Q: What does transition-state theory on rev-vdW-DF2//r2SCAN+rVV10 (no better than guessing on published processes) give for the initial uptake of trimethylaluminium with no inhibitor on bare tungsten(110) versus amorphous SiO2, OH coverage 4.1 nm⁻² (precursor at 10 Pa) (remark: this method missed its lab check on sticking probabilities; first steps on ideal surfaces, not a film's selectivity; one patch of a glass that a learned potential made; the slab has a lower form; this approach missed its lab check on selectivity; uptake on W(110) may be too high)?
A: The log10[uptake rate on W(110) / uptake rate on SiO2] at 150 °C is 0.0, the log10[uptake rate on W(110) / uptake rate on SiO2] at 250 °C is 0.0 and the log10[uptake rate on W(110) / uptake rate on SiO2] at 350 °C is 0.0.